Crystal & System & Method & Remark & Average ICOHP per intact Ag–Ag back bond before the surface is modified, for a lifted surface Ag that goes on to bind 2 added S [eV] & Average ICOHP of the intact back bonds to Ag after modification, for a lifted surface Ag atom bonded to 2 added S [eV] \\
\hline
Ag(111) surface carrying 4.6 adsorbed sulfur atoms per nm², with no termination before adsorption & lateral cell area of 0.86 nm² & r2SCAN+rVV10 & a rebuilt layer, which a real surface needn't reach; from a provisional projection & -0.67 & -0.50 \\